Simulation summary

At the rev-vdW-DF2 level, an ordered monolayer of the thiol C11H24S (R-SH → RS* + H*, R = undecyl, H* on a surface anion) on bare AlN(10-10) surface (packing density 3.24 molecules/nm², 1 per supercell) (remark: this kind of calculation missed its lab check; such changes were mostly too negative) shows a change in work function on coating (the step in the vacuum level, with no band bending) of -0.86 eV.

At the BEEF-vdW on rev-vdW-DF2 geometries level, an ordered monolayer of the sulfonic acid C4H10O3S (R-SO3H → RSO3* + H*, R = butyl, H* on a surface anion) on bare tetragonal SrTiO3(001), TiO2-ended (packing density 3.3 molecules/nm², 1 per supercell) (remark: this kind of calculation missed its lab check; such changes were mostly too negative) shows a change in work function on coating (the step in the vacuum level, with no band bending) of 0.64 eV.

At the r2SCAN+rVV10 on rev-vdW-DF2 geometries level, an ordered monolayer of the thiol C18H38S (R-SH → RS* + H*, R = octadecyl, H* on a surface anion) on bare monoclinic ZrO2(001) (3.73 molecules per nm², 1 per cell) (remark: this kind of calculation missed its lab check; such changes were mostly too negative; the surface may rebuild to a lower form) shows a change in work function on coating (the step in the vacuum level, with no band bending) of -1.03 eV.

At the BEEF-vdW on rev-vdW-DF2 geometries level, an ordered monolayer of the phosphonic acid C11H23O3P (R-PO(OH)2 → RPO3H* + ½ H2, R = undec-10-enyl) on clean Al(111) (packing density 4.84 molecules/nm², 1 per supercell) (remark: this kind of calculation missed its lab check; such changes were mostly too negative; a thicker slab binds a little more weakly) shows a change in work function on coating of -1.67 eV.

According to rev-vdW-DF2, an ordered monolayer of the phosphonic acid C10H6F17O3P (R-PO(OH)2 → RPO3* + H2, R = 1H,1H,2H,2H-perfluorodecyl) on clean Ag(111) (packing density 2.78 molecules/nm², 1 per supercell) (remark: this kind of calculation missed its lab check; such changes were mostly too negative) has a change in work function on coating of 1.96 eV.

At the BEEF-vdW on rev-vdW-DF2 geometries level, an ordered monolayer of C6H6O (R-OH → RO* + H*, R = phenyl, H* on a surface anion) on uncoated hexagonal La2O3 (0001) (packing density 4.99 molecules/nm², 2 per supercell) (remark: this kind of calculation missed its lab check; such changes were mostly too negative; includes a rearrangement of the surface) shows a change in work function on coating (the step in the vacuum level, with no band bending) of -0.18 eV.

According to optB88-vdW on rev-vdW-DF2 geometries, an ordered monolayer of the alcohol C8H18O (R-OH → RO* + H*, R = octyl, H* on a surface anion) on uncovered (110) surface of SnO2 with the rutile structure (packing density 2.33 molecules/nm², 1 per supercell) (remark: this kind of calculation missed its lab check; sensitive to the slab's thickness; such changes were mostly too negative) has a change in work function on coating (the step in the vacuum level, with no band bending) of -1.24 eV.

According to rev-vdW-DF2, an ordered monolayer of the thiol C12H10S (R-SH → RS* + ½ H2, R = biphenyl-4-yl) on clean Rh(111) (packing density 3.22 molecules/nm², 1 per supercell) (remark: this kind of calculation missed its lab check; such changes were mostly too negative) has a change in work function on coating of -1.54 eV.

According to BEEF-vdW on rev-vdW-DF2 geometries, an ordered monolayer of the phosphonic acid C11H26NO3P (R-PO(OH)2 → RPO3H* + ½ H2, R = 11-aminoundecyl) on clean Pt(111) (packing density 5 molecules/nm², 1 per supercell) (remark: this kind of calculation missed its lab check; such changes were mostly too negative; includes a rearrangement of the surface) has a change in work function on coating of -3.00 eV.

According to rev-vdW-DF2, an ordered monolayer of the phosphonic acid C12H27O3P (R-PO(OH)2 → RPO3H* + H*, R = dodecyl, H* on a surface anion) on bare MgO(100) (3.25 molecules per nm², 2 per cell) (remark: this kind of calculation missed its lab check; such changes were mostly too negative) has a change in work function on coating (the step in the vacuum level, with no band bending) of 1.05 eV.

According to optB88-vdW on rev-vdW-DF2 geometries, an ordered monolayer of the carboxylic acid C13H23F3O2 (R-COOH → RCOO* + ½ H2, R = 12,12,12-trifluorododecyl) on clean Cu(100) (packing density 4.51 molecules/nm², 2 per supercell) (remark: this kind of calculation missed its lab check; such changes were mostly too negative; noisy by about 0.05 eV) has a change in work function on coating of 0.57 eV.

According to optB88-vdW on rev-vdW-DF2 geometries, an ordered monolayer of the phosphonic acid C6H2F5O3P (R-PO(OH)2 → RPO3H* + H*, R = pentafluorophenyl, H* on a surface anion) on adsorbate-free wurtzite-structure ZnO(10-10) (packing density 2.98 molecules/nm², 1 per supercell) (remark: this kind of calculation missed its lab check; such changes were mostly too negative) has a change in work function on coating (the step in the vacuum level, with no band bending) of 0.94 eV.